With r2SCAN+rVV10, we obtain for RhIrTe4 in P2/m a rhodium 4d density of states at the Fermi energy per eV per rhodium atom of 0.33, an iridium 5d density of states at the Fermi energy per eV per iridium atom of 0.48, a tellurium 5s density of states at the Fermi energy per eV per tellurium atom of 0.014 and a tellurium 5p density of states at the Fermi energy per eV per tellurium atom of 0.58. With r2SCAN, we obtain for Ba4In3Si in Pmm2 a barium 5d density of states at the Fermi energy per eV per barium atom of 0.20, an indium 5s density of states at the Fermi energy per eV per indium atom of 0.009, an indium 5p density of states at the Fermi energy per eV per indium atom of 0.29 and a silicon 3p density of states at the Fermi energy per eV per silicon atom of 0.068. Calculations on CaMnAs2O7 in P21/c with r2SCAN+U yield a Pugh ratio (K/G) of 2.25, a vl of 5.36 km s⁻¹, a shear wave velocity of 2.83 km s⁻¹, a Debye-averaged speed of sound of 3.16 km s⁻¹, a Debye temperature of 392 K and an amorphous limit of the lattice thermal conductivity of 1.1 W/m·K. With r2SCAN, we obtain for CoTa3S6 in P6322 a mean Bader charge on cobalt atoms of 0.88 e, a mean Bader charge on tantalum atoms of 1.72 e and a mean Bader charge on sulfur atoms of -1.01 e. Calculations on Nb2AuGa in P4/mmm with r2SCAN yield a heat of formation of -0.27 eV per atom. Calculations on FeRu3O6 in Cmmm with r2SCAN+U yield a computed band gap Eg of 0.00 eV. Calculations on SrNi4As2 in R-3m with r2SCAN yield a real permittivity ε′ at 633 nm of -4.1 and an imaginary part of the dielectric function at 633 nm of 14. Calculations on Ca5Au3 in P63/mcm with r2SCAN yield a R at λ = 450 nm of 75 %, a R at λ = 550 nm of 77 %, a R at λ = 633 nm of 75 % and a R at λ = 650 nm of 75 %. With r2SCAN shifted to the HSE06 gap+SOC, we obtain for PbGaBrCl4 in C2/m a refractive index n along [010] at λ = 589 nm of 1.85, a RI at 589 nm (vibration direction 27° from a) of 1.91 and a refractive index n for 589 nm light polarised at 50° to the c axis of 1.95. Calculations on VPN3 in Amm2 with r2SCAN yield a Vzz at the V nucleus of 9.48 ×10²¹ V/m², a ηQ(V) of 0.30, a size of the V NMR quadrupolar coupling CQ of 11.9 MHz, a frequency of the uppermost V NQR line of 2.53 MHz, a Vzz at the P nucleus of -3.92 ×10²¹ V/m² and a ηQ(P) of 0.41. Calculations on BaAg2SnSeS3 in P1 with HSE06 yield a computed band gap Eg of 1.21 eV. Calculations on CeFe4Al8 in I4/mmm with r2SCAN yield a ⟨V_Bader⟩(Ce) of 19.6 Å^3, a ⟨V_Bader⟩(Fe) of 19.0 Å^3 and a ⟨V_Bader⟩(Al) of 12.2 Å^3.